According to r2SCAN+rVV10, the Mössbauer hyperfine parameters of 197Au in AuTeCl8 (space group P-1) has a quadrupole splitting (Au) of -0.38 mm/s, a field gradient Vzz (Au) of -3.39 ×10²¹ V/m² and a field gradient's asymmetry (Au) of 0.56.

At the DFT-r2SCAN level, potassium chromium oxide (KCr5O8) (space group C2/m) shows a Neel temperature of 149 K, a mean field temperature of 330 K, a Curie Weiss temperature of -304 K, a magnon bandwidth of 65 meV, a fastest magnon speed of 11 km/s and a slowest magnon speed of 6.1 km/s.

According to DFT-r2SCAN, lanthanum tin oxide (La6SnO12) (space group P-1) has a states at the Fermi level of 0.20 per eV per atom.

According to DFT-r2SCAN, SrCa2Pd6Pt3 intermetallic (space group R-3m) has a field gradient's asymmetry (Pd) of 0.24.

At the r2SCAN with spin–orbit coupling level, Mn3CAs (space group Cmcm) shows a magnetic anisotropy constant of 0.013 MJ/m³ and a magnetic anisotropy energy of 0.0017 meV per magnetic atom.

According to r2SCAN+U+rVV10, Mn(CO3)(O2) (space group P1) has a hole mass within layers of 1.6 m_e, a hole density of states mass of 3.3 m_e, an effective density of valence states at 300 K of 1.5e+20 per cm³, a distance to the next valence band of its spin of 0.49 eV and a distance to the valence top of the other spin of 1.07 eV.

At the DFT-r2SCAN level, ZrFeCoGa (space group F-43m) shows a states at Fermi level of 0.43 per eV per atom and an unenhanced Sommerfeld coefficient of 4.00 mJ/(mol K²).

At the DFT-r2SCAN level, UNiSi (space group Pnma) shows a plasma frequency of 1.18 eV, a rms Fermi velocity of 1.14 ×10⁵ m/s, a resistivity times mean free path of 43.6 ×10⁻¹⁶ Ω m², a lowest plasma frequency of 0.97 eV, a highest plasma frequency of 1.38 eV and a resistivity times mean free path along best axis of 33.9 ×10⁻¹⁶ Ω m².